{"formula": "baddeleyite-type HfO₂", "case": "C_O–Sc_Hf complex, charge 0, spin 1/2, on the O site with 3 Hf at a mean 2.08 Å, about C1 symmetry, nucleus: Hf with 7 O at 2.03 to 2.23 Å, 3.13 Å from the atom with the most spin", "xc": "DD-PBE0 on HSE06 geometries", "remark": "the isotropic part lacks core polarization", "isotropic ¹⁷⁷Hf hyperfine coupling a [MHz]": 25.3, "axial ¹⁷⁷Hf hyperfine coupling b (A∥ = a + 2b) [MHz]": 1.65}